{"formula": "an O vacancy with added H near the interface of amorphous SiO2 on amorphous InGaZnO4", "case": "2.2 Å into the amorphous InGaZnO4 from interface 2", "xc": "DFT-r2SCAN", "remark": "one site in one model; the defect moves or rebonds away from this site; an unsure charge correction; a lower structure may be missing; the passivant doesn't stay bonded at the defect; binding against interstitial H probably comes from the glass's unlike sites, not an attraction; includes a wider rearrangement of the stack; not checked against measurements", "binding energy (positive if bound) relative to interstitial H 6.0 Å into the amorphous InGaZnO4 (Fermi level at mid-gap of amorphous InGaZnO4) [eV]": 0.65}